Crystal	Space group	Case	Functional	Remark	log₁₀ cv for 50% Cl trapping at 100 °C (cv in vacancies per host atom)	log₁₀ cv for 50% Cl trapping at 400 °C (cv in vacancies per host atom)	log₁₀ cv for 50% Cl trapping at 800 °C (cv in vacancies per host atom)
IrO2	P42/mnm	Cl trapped at a vacancy of O	RPBE on rescaled r²SCAN geometries	not checked against measurements	-82.0	-45.3	-28.2
Ti2CN	I41/amd	Cl bound to the C vacancy	r2SCAN	not checked against measurements; the lowest interstitial has a host atom off its site, which may take a high barrier to reach; in the undisturbed crystal it would dissolve less, bind to vacancies much more strongly and perhaps move faster; the small cell strains the interstitial, raising its energy; the lone vacancy reconstructs, with one N atom moved from its own site to a site of C	-82.3	-45.4	-28.3
iridium monosilicide (IrSi)	Pnma	Cl bound to the Si vacancy	r²SCAN+rVV10 on rescaled r²SCAN geometries	not checked against measurements; the small cell strains the interstitial, raising its energy	-64.5	-36.0	-22.7
pentatitanium trisilicide (Ti5Si3)	P63/mcm	Cl bound to the Si vacancy	PBEsol on rescaled r²SCAN geometries	not checked against measurements	-13.7	-8.3	-5.7